First-principles data

| Compound | Space group | Case | Functional | Remark | Result | measured |
|---|---|---|---|---|---|---|
| intermetallic TiMn4Al | F-43m | - | r²SCAN | - | unit-cell edge length a 6.616 angstrom; density 6.756 g/cm3; nearest-neighbor distance averaged over all atoms 2.467 angstrom; shortest bond length from Mn to its first coordination sphere 2.330 angstrom; maximum first-shell bond length around manganese 2.349 angstrom | - |
| ε-niobium mononitride | - | at 3 GPa | r²SCAN | - | unit-cell edge length a 2.970 angstrom; cell parameter along the c axis 11.23 angstrom; density 8.282 g/cm3; nearest-neighbor distance averaged over all atoms 2.207 angstrom; shortest bond length from N to its first coordination sphere 2.198 angstrom; maximum first-shell bond length around nitrogen 2.234 angstrom | NbN (B1 (NaCl), Fm-3m) at ambient pressure: density = 8.43 g/cm³; NbN (ε (NbN I), hexagonal, P63/mmc) at ambient pressure: a = 2.952, c = 11.25 Å (X-ray powder diffraction) |
| AlAsGa5N5 | P3m1 | at 6 GPa | r2SCAN+rVV10 | - | unit-cell edge length a 3.243 angstrom; cell parameter along the c axis 16.30 angstrom; density 5.824 g/cm3; nearest-neighbor distance averaged over all atoms 1.955 angstrom; shortest bond length from Al to its first coordination sphere 1.852 angstrom; maximum first-shell bond length around aluminum 1.852 angstrom | - |
| lutetium aluminum oxide Lu3AlO6 | Cmc21 | +2.4% biaxial strain in the (100) plane | HSE | - | unit-cell edge length a 8.584 angstrom; cell length b 11.13 angstrom; cell parameter along the c axis 5.413 angstrom; density 8.318 g/cm3; nearest-neighbor distance averaged over all atoms 1.988 angstrom; shortest bond length from Lu to its first coordination sphere 2.177 angstrom | - |
| Sn4PtS10 | C2/m | - | r2SCAN+rVV10 | - | unit-cell edge length a 31.41 angstrom; cell length b 3.640 angstrom; cell parameter along the c axis 5.853 angstrom; density 4.916 g/cm3; nearest-neighbor distance averaged over all atoms 2.506 angstrom; β angle of the conventional unit cell 90.42 deg | - |
| Al2CoCuRh2Ti2 | P-4m2 | - | GGA-PBEsol | - | unit-cell edge length a 4.221 angstrom; cell parameter along the c axis 5.991 angstrom; density 7.438 g/cm3; nearest-neighbor distance averaged over all atoms 2.577 angstrom | - |
| niobium vanadium boride NbVB2 | Amm2 | - | r²SCAN | - | unit-cell edge length a 3.067 angstrom; cell length b 3.179 angstrom; cell parameter along the c axis 8.426 angstrom; density 6.690 g/cm3; nearest-neighbor distance averaged over all atoms 2.072 angstrom | - |
| Rb2MgIBr3 | Immm | at 4.5 GPa | HSE | - | unit-cell edge length a 5.055 angstrom; cell length b 5.397 angstrom; cell parameter along the c axis 16.35 angstrom; density 4.183 g/cm3; nearest-neighbor distance averaged over all atoms 2.760 angstrom; shortest bond length from I to its first coordination sphere 2.699 angstrom | - |
| Sn2Pb7Si | Cm | at 2 GPa | r²SCAN | - | unit-cell edge length a 24.32 angstrom; cell length b 4.658 angstrom; cell parameter along the c axis 6.609 angstrom; density 7.907 g/cm3; nearest-neighbor distance averaged over all atoms 2.804 angstrom; shortest bond length from Pb to its first coordination sphere 2.646 angstrom | - |
| intermetallic TaTiCo6 | Pmm2 | +1% biaxial strain in the (001) plane | GGA-PBEsol | - | unit-cell edge length a 4.097 angstrom; cell length b 5.082 angstrom; cell parameter along the c axis 4.468 angstrom; density 10.40 g/cm3; nearest-neighbor distance averaged over all atoms 2.454 angstrom; shortest bond length from Ti to its first coordination sphere 2.503 angstrom | - |
| intermetallic VRh8 | I4/mmm | at 3 GPa | r²SCAN | - | unit-cell edge length a 8.021 angstrom; cell parameter along the c axis 3.766 angstrom; density 11.98 g/cm3; nearest-neighbor distance averaged over all atoms 2.624 angstrom; shortest bond length from V to its first coordination sphere 2.631 angstrom; maximum first-shell bond length around vanadium 2.649 angstrom | - |
| Cl2Li5PS4 | Amm2 | -3% uniaxial strain along [010] | GGA-PBEsol | - | unit-cell edge length a 7.184 angstrom; cell length b 9.958 angstrom; cell parameter along the c axis 5.981 angstrom; density 2.056 g/cm3; nearest-neighbor distance averaged over all atoms 2.216 angstrom; shortest bond length from P to its first coordination sphere 2.053 angstrom | - |
| ordered Ca2Cu4Si0.5Ge0.5As3 | I-42m | - | r²SCAN | - | unit-cell edge length a 5.776 angstrom; cell parameter along the c axis 20.69 angstrom; density 5.865 g/cm3; nearest-neighbor distance averaged over all atoms 2.558 angstrom | - |
| titanium cobalt germanide TiCo4Ge3 | I4/mmm | +1.2% biaxial strain in the (001) plane | GGA-PBEsol | - | unit-cell edge length a 4.128 angstrom; cell parameter along the c axis 11.28 angstrom; density 8.665 g/cm3; nearest-neighbor distance averaged over all atoms 2.470 angstrom; shortest bond length from Ti to its first coordination sphere 2.510 angstrom; maximum first-shell bond length around titanium 2.919 angstrom | - |
| BGa4N2P3 | R3m | - | r²SCAN | - | unit-cell edge length a 3.531 angstrom; cell parameter along the c axis 43.09 angstrom; density 4.396 g/cm3; nearest-neighbor distance averaged over all atoms 2.046 angstrom | - |
| Ge3O8Pb | C2/m | -0.8% uniaxial strain along [010] | r²SCAN | - | unit-cell edge length a 9.016 angstrom; cell length b 5.999 angstrom; cell parameter along the c axis 4.608 angstrom; density 7.372 g/cm3; nearest-neighbor distance averaged over all atoms 1.908 angstrom; shortest bond length from Pb to its first coordination sphere 2.108 angstrom | - |
| Ti3W3Al2C4 | P3m1 | +0.8% uniaxial strain along [0001] | r²SCAN | - | unit-cell edge length a 3.001 angstrom; cell parameter along the c axis 18.86 angstrom; density 9.002 g/cm3; nearest-neighbor distance averaged over all atoms 2.231 angstrom; shortest bond length from W to its first coordination sphere 2.108 angstrom; maximum first-shell bond length around tungsten 2.129 angstrom | - |
| tin zinc telluride SnZnTe2 | P3m1 | - | rev-vdW-DF2 | - | unit-cell edge length a 4.316 angstrom; cell parameter along the c axis 16.66 angstrom; density 5.427 g/cm3; nearest-neighbor distance averaged over all atoms 2.733 angstrom | - |
| SeTe | P1 | +1% uniaxial strain along [100] | HSE06+D3 | - | unit-cell edge length a 4.480 angstrom; cell length b 4.514 angstrom; cell parameter along the c axis 10.69 angstrom; density 5.413 g/cm3; nearest-neighbor distance averaged over all atoms 2.507 angstrom; shortest bond length from Se to its first coordination sphere 2.375 angstrom | - |
| MgHg2S3 | Cc | +2.4% uniaxial strain along [010] | HSE | - | unit-cell edge length a 7.058 angstrom; cell length b 12.66 angstrom; cell parameter along the c axis 7.081 angstrom; density 5.775 g/cm3; nearest-neighbor distance averaged over all atoms 2.494 angstrom; shortest bond length from S to its first coordination sphere 2.455 angstrom | - |
| PdPt2Si4 | R-3m | - | r²SCAN | - | unit-cell edge length a 3.856 angstrom; cell parameter along the c axis 25.98 angstrom; density 9.069 g/cm3; nearest-neighbor distance averaged over all atoms 2.483 angstrom; shortest bond length from Si to its first coordination sphere 2.402 angstrom; maximum first-shell bond length around silicon 2.706 angstrom | - |
| As2C2F12N2Te4 | P21/c | at 2 GPa | r2SCAN+D3(BJ) | - | unit-cell edge length a 6.247 angstrom; cell length b 10.14 angstrom; cell parameter along the c axis 12.59 angstrom; density 4.234 g/cm3; nearest-neighbor distance averaged over all atoms 1.799 angstrom; shortest bond length from C to its first coordination sphere 1.155 angstrom | - |
| FOP | P21 | +3.6% uniaxial strain along [001] | HSE06+D3 | - | unit-cell edge length a 4.738 angstrom; cell length b 4.397 angstrom; cell parameter along the c axis 5.186 angstrom; density 2.138 g/cm3; nearest-neighbor distance averaged over all atoms 1.594 angstrom; shortest bond length from O to its first coordination sphere 1.606 angstrom | - |
| intermetallic IrPd7 | Fm-3m | - | GGA-PBEsol | - | unit-cell edge length a 7.729 angstrom; density 13.48 g/cm3; nearest-neighbor distance averaged over all atoms 2.733 angstrom | - |
| AsB3P2 | Pmm2 | at 4 GPa | GGA-PBEsol | - | unit-cell edge length a 3.230 angstrom; cell length b 9.692 angstrom; cell parameter along the c axis 4.570 angstrom; density 3.930 g/cm3; nearest-neighbor distance averaged over all atoms 1.958 angstrom; shortest bond length from B to its first coordination sphere 1.933 angstrom | - |
| ordered Zn0.2Cd0.8S0.8Se0.2 | P1 | - | HSE | - | unit-cell edge length a 5.852 angstrom; cell length b 7.139 angstrom; cell parameter along the c axis 7.156 angstrom; density 4.808 g/cm3; nearest-neighbor distance averaged over all atoms 2.464 angstrom | - |
| strontium nickel oxide Sr2NiO4 | I4/mmm | spins alternating (001) planes | GGA-PBEsol | - | unit-cell edge length a 3.783 angstrom; cell parameter along the c axis 12.27 angstrom; density 5.634 g/cm3; nearest-neighbor distance averaged over all atoms 2.066 angstrom | - |
| Ca2HfS2Se2 | I4/mmm | - | r²SCAN | - | unit-cell edge length a 4.855 angstrom; cell parameter along the c axis 15.13 angstrom; density 4.477 g/cm3; nearest-neighbor distance averaged over all atoms 2.608 angstrom | - |
| zinc lanthanum gold telluride Zn2LaAuTe4 | P2/m | at 3 GPa | r²SCAN | doubtful: the cell's symmetry or starting geometry may have kept it from a lower structure | unit-cell edge length a 6.984 angstrom; cell length b 4.275 angstrom; cell parameter along the c axis 7.392 angstrom; density 7.741 g/cm3; nearest-neighbor distance averaged over all atoms 2.760 angstrom; shortest bond length from Zn to its first coordination sphere 2.636 angstrom | - |
| GeSi11 | P31m | - | r²SCAN | - | unit-cell edge length a 6.653 angstrom; cell parameter along the c axis 6.355 angstrom; density 2.602 g/cm3; nearest-neighbor distance averaged over all atoms 2.353 angstrom | - |
| manganese iron rhodium germanide MnFeRhGe | F-43m | - | GGA-PBEsol | - | unit-cell edge length a 5.820 angstrom; density 9.649 g/cm3; nearest-neighbor distance averaged over all atoms 2.520 angstrom; shortest bond length from Fe to its first coordination sphere 2.520 angstrom; maximum first-shell bond length around iron 2.520 angstrom | - |
| intermetallic WPd3Cu2 | P4/mmm | -1% biaxial strain in the (001) plane | r²SCAN | - | unit-cell edge length a 2.747 angstrom; cell parameter along the c axis 10.96 angstrom; density 12.66 g/cm3; nearest-neighbor distance averaged over all atoms 2.642 angstrom; shortest bond length from Pd to its first coordination sphere 2.601 angstrom; maximum first-shell bond length around palladium 2.747 angstrom | - |